the reaction CH3C(CH2)O* + O* → CH3C(CH)O* + OH* on Ru(0001)
functional: rev-vdW-DF2
C-H distance in the transition state (breaking bond): 1.50 Å
H-O distance in the transition state (forming bond): 1.28 Å
magnitude of the transition state's imaginary frequency (rigid slab): 1529 cm-1
net Bader charge on the adsorbate in the transition state: -1.18 e
zero-point correction to the forward barrier: -0.12 eV

the reaction CH2CH* → C2H2* + H* on Al/Ir-terminated IrAl(110)
functional: rev-vdW-DF2
C-H distance in the transition state (breaking bond): 1.42 Å
magnitude of the transition state's imaginary frequency (rigid slab): 677 cm-1
net Bader charge on the adsorbate in the transition state: -0.62 e
zero-point correction to the forward barrier: -0.13 eV

HCN_ads → CN_ads + H_ads on silicon-terminated Mo5Si3(110)
functional: rev-vdW-DF2
remark: a much lower path may exist
C-H distance in the transition state (breaking bond): 1.39 Å
magnitude of the transition state's imaginary frequency (rigid slab): 512 cm-1
net Bader charge on the adsorbate in the transition state: -0.78 e
zero-point correction to the forward barrier: -0.13 eV

the reaction Ti(N(CH3)2)3(Cp)* → Ti(cyclo[CCHCHCHCH])(N(CH3)2)3* + H* on N/Ti-terminated TiN(100)
functional: rev-vdW-DF2
C-H distance in the transition state (breaking bond): 1.41 Å
magnitude of the transition state's imaginary frequency (rigid slab): 1105 cm-1
net Bader charge on the adsorbate in the transition state: -0.48 e
zero-point correction to the forward barrier: -0.15 eV

CH* → C* + H* on Ni(111)
functional: rev-vdW-DF2
C-H distance in the transition state (breaking bond): 1.73 Å
magnitude of the transition state's imaginary frequency (rigid slab): 822 cm-1
net Bader charge on the adsorbate in the transition state: -0.49 e
zero-point correction to the forward barrier: -0.13 eV

the reaction CH3CH2CH2* → CH3CH2CH* + H* on Al-terminated RuAl(100)
functional: rev-vdW-DF2
C-H distance in the transition state (breaking bond): 1.55 Å
magnitude of the transition state's imaginary frequency (rigid slab): 1253 cm-1
net Bader charge on the adsorbate in the transition state: -1.25 e
zero-point correction to the forward barrier: -0.19 eV

the reaction TiCpCl3* → Ti(cyclo[CCHCHCHCH])Cl3* + H* on Si-terminated C54-TiSi2(111) precovered with 7.3 CH3 per nm², 1.36 nm² cell
functional: rev-vdW-DF2
remark: the surface itself rearranges; counts from the reactant's rearranged layer; the top may be too high, as its layer is in a higher form than the reactant's; may include a further rebuilding of the surface
C-H distance in the transition state (breaking bond): 1.62 Å
magnitude of the transition state's imaginary frequency (rigid slab): 872 cm-1
net Bader charge on the adsorbate in the transition state: -0.79 e
zero-point correction to the forward barrier: -0.18 eV

the reaction cod* → cyclo[CCH2CH2CHCHCH2CH2CH]* + H* on Ir(111), cod: 1,5-cyclooctadiene
functional: rev-vdW-DF2
C-H distance in the transition state (breaking bond): 1.46 Å
magnitude of the transition state's imaginary frequency (rigid slab): 562 cm-1
net Bader charge on the adsorbate in the transition state: -0.24 e
zero-point correction to the forward barrier: -0.14 eV